At the r²SCAN level, a neutral Mo vacancy (site 4 of 4) in TaMo3 [P4/mmm] (32-atom cell) shows a density of states within about 0.4 eV of the Fermi level of 0.598 states/eV per atom.
According to r²SCAN, a neutral Cr vacancy in Ag2CrO2 [P-3m1] (35-atom cell) has a density of states within about 0.4 eV of the Fermi level of 0.221 states/eV per atom, a spin polarisation near the Fermi level of 74.55 %, a net spin moment of the cell of 13.46 μB and a largest spin moment on one atom of 2.060 μB.
According to HSE, neutral Si on the Ge site (Si_Ge) (site 1 of 4) in GeSiC [P1] (48-atom supercell) has a density of states within about 0.4 eV of the Fermi level of 0.107 states/eV per atom.
According to MS1, Pt5Se6Te4 [P3m1] has a density of states within about 0.4 eV of the Fermi level of 0.311 states/eV per atom.